HSEsol predicts that SrMg2InGe (I4mm) has a calculated band gap of 0.0 eV.
r²SCAN+D3(BJ) gives the (101) surface of Y2Sc4Sn3O2 (I4/mmm) (12.8 Å film) a DOS near EF (about ±0.2 eV) of 0.560 states/eV per atom.